DFT results

DFT-r2SCAN run on Ag2F8RuTl [P2/m] finished: DOS at EF with SOC = 0.24 per eV per atom
DFT-r2SCAN run on RuScSn [P4/nmm] finished: DOS at EF with SOC = 0.62 per eV per atom
DFT-r2SCAN run on Au8Bi3Sr [P3m1] finished: DOS at EF with SOC = 0.27 per eV per atom
r²SCAN+rVV10 run on AsBiCa2Ga [P2_1/m] finished: DOS at EF with SOC = 0.42 per eV per atom
DFT-r2SCAN run on Au6InY [C2/m] finished: DOS at EF with SOC = 0.32 per eV per atom
DFT-r2SCAN run on Fe3GaSn2 [P6/mmm] finished: DOS at EF with SOC = 0.31 per eV per atom
DFT-r2SCAN run on Sn3V12W [Pmmm] finished: DOS at EF with SOC = 1.04 per eV per atom
DFT-r2SCAN run on Ca3Cu4Sn4 [Immm] finished: DOS at EF with SOC = 0.45 per eV per atom